First-principles data

Q: What does r2SCAN meta-GGA give for the (10-11) surface of V4Pt (R-3m) (10.5 Å film)?
A: The electronic density of states near the Fermi level (within about 0.2 eV) is 0.997 states/eV per atom.

Q: What does HSE06 hybrid DFT give for Bi_Hg in HgCdSTe (I212121, No. 24) (1 in every 8 substituted) (remark: doubtful: it includes the strain energy of another functional's geometry)?
A: The substitution energy is 1.34 eV.

Task: estimate the r2SCAN meta-GGA result for Re_Mn (site 1 of 2) in Mn2Ti3 (P4/mmm, No. 123) (1 in every 16 substituted) (remark: doubtful).
Answer: maximum spin magnetic moment on a single atom 2.660 Bohr magnetons

Q: What does DFT (PBEsol) give for AlIn5N4P2 (P3m1, No. 156)?
A: The elastic stiffness c33 is 199.0 GPa, the elastic stiffness c44 is 28.49 GPa, the Hill-averaged Poisson ratio is 0.349 and the Vickers hardness (empirical model) is 5.235 GPa.

Q: What does PET-OMat-S+D3(BJ) (machine-learned potential) give for SbS2 (C2/m, No. 12)?
A: The cell volume per atom is 22.7 Å³ per atom.

Task: estimate the HSE06 hybrid DFT result for KCsS (P4/nmm, No. 129).
Answer: calculated bandgap 3.26 eV

Q: What does HSE06 hybrid DFT give for CuKS (Pnma, No. 62)?
A: The a-axis lattice constant is 10.75 Å, the b is 5.373 Å, the c-axis length is 6.296 Å, the mass density is 2.460 g/cm3, the avg. NN distance rNN is 2.497 Å and the minimum distance between any two atoms is 2.157 Å.

Task: estimate the HSE06 hybrid DFT result for the (001) Ag4Au4Pt surface (I4/mmm, No. 139) (8.2 Å slab) (remark: doubtful: the k-mesh, or the interpolation on it, may be too coarse).
Answer: electronic density of states near the Fermi level (within about 0.2 eV) 0.242 states/eV per atom

Q: What does DFT (PBEsol) give for Ga_Zn (site 1 of 2) in Zn3Cd2Se5 (I-4m2, No. 119) (1 in every 9 substituted) (remark: doubtful: it relaxed to a cell whose proportions differ from the given one's by over 8%)?
A: The substitution energy is 1.17 eV.

Q: What does r²SCAN+rVV10 give for Hf_In in BiIn (P4/nmm, No. 129) (1 in every 16 substituted) (remark: doubtful)?
A: The substitution energy is 0.48 eV.

Q: What does DFT (PBEsol) give for the (0001) surface of YbAl2Ge2 (P-3m1) (13.5 Å film)?
A: The WF is 4.20 eV.

Q: What does N12 give for P_S (site 2 of 3) in Cd5S3Te2 (Cm, No. 8) (1 in every 9 substituted)?
A: The calculated HOMO-LUMO gap is 0.000 eV.